First-principles data

Compound  Symmetry  Method  Remark  Enthalpy of formation [eV/atom]
trigonal Ti4S2Se5Te  P3m1, #156  BEEF-vdW  -  -1.11
orthorhombic Cs2Li4Br3Cl3  I222, #23  LAK  -  -2.08
orthorhombic MgZnSe2  Pmn2_1, #31  LDA  doubtful: it includes the strain energy of another functional's geometry  -0.88
HgZn4S2Se3  R3m  r²SCAN  -  -0.75